Computed values

Calculations on N_O + H near the a-Al₂O₃/bixbyite-In₂O₃(001) interface (0.1 Å into the bixbyite In2O3 from interface 1) with HSE06 hybrid DFT (remark: one site in one model; a metastable level; the passivant doesn't stay bonded at the defect; this method missed its lab check) yield an ε(+1/0) relative to the valence band maximum of bixbyite In₂O₃ of 0.72 eV.